Ta3N5 (C2/m): theory against experiment

Density
- calculated, r2SCAN meta-GGA: 9.89 g/cm³
- measured: 10.04 g/cm³ (Ti3O5 type, calculated from lattice constants, electron diffraction)